When the (010) surface of BaIr₂Sn₂ [Fddd] (thickness t = 5.8 Å) is calculated with DFT (r2SCAN), the density of states N(E) averaged over approximately EF ± 0.2 eV is 0.616 states/eV per atom.

We ran DFT (r2SCAN) on Ga(Ir) in IrAl₃ [P6₃/mmc] (5.56% Ga doping) and found that its lattice parameter a is 4.282 angstrom, its c is 7.726 angstrom, its mean dopant–neighbour distance over the 11 closest atoms is 2.758 angstrom and its ΔV_atom/V_atom is 0.289 %.

We ran DFT (r2SCAN) on neutral V(Pb) (site 2 of 4) in Pb₇SnSe₈ [P1̄] (32-atom cell, chemical potentials of the pure elements) and found that its defect formation energy is 1.61 eV.

When Al substituting for Sn in Zr5SnGe2 [Fmmm] (1 in 4) is calculated with r²SCAN+SOC, the density of states N(E) averaged over approximately EF ± 0.4 eV is 0.925 states/eV per atom.